At the DFT (r2SCAN) level, cubic Sc12Pd6Bi (Im-3) shows a λ_dip (reflectance) of 420 nm and a R at the reflectance dip of 37 %. According to r2SCAN shifted to the HSE06 gap, rhombohedral Sr3In(BO3)3 (R-3) has an ordinary-ray index of refraction at a wavelength of 589 nm of 1.74 and a nc(589 nm) of 1.76.